gas-phase protolysis Ti(CH3)2Cp2 + N2H4 → Ti(NH2NH)(CH3)2Cp + CpH | r²SCAN-D4//ωB97X-D3(BJ) (remark: the same calculation in ωB97M-V missed its lab check on transition metals' reaction enthalpies) | ΔH_rxn at 298 K 21.0 kJ/mol
In on Hf's site near the interface of amorphous HfO2 on amorphous InGaZn4O7, 1.1 Å into the amorphous HfO2 from interface 2, at a site bonded to 6 O | HISS (remark: one site in one model; a metastable level in HSE06; not converged with the cell's size; the same calculation in HSE06 missed its lab check) | ε(0/-1) − E_VBM, a-InGaZn4O7 1.51 eV
In at the Σ11 (332)[1-10] symmetric tilt grain boundary in fcc Cu, substituting for Cu 0.7 Å from the boundary plane, one solute atom per 1.20 nm² | r2SCAN (remark: this method missed its lab check) | E_seg relative to a substitutional site in bulk Cu (negative if bound) -0.33 eV
Ge diffusion in Ru (bulk) | r2SCAN (remark: this method missed its lab check) | Ge–V pair migration energy (Ru sites) 2.06 eV